First-principles data

1. ZnO, (100) thin film, ca. 11 Å thick: rev-vdW-DF2 electron affinity χ 4.9 eV
2. TiWO5(100) surface (space group Pmn2_1, No. 31), 3.8 Å thick film: MACE-MPA-0 (machine-learned potential) specific surface energy 0.4 J/m^2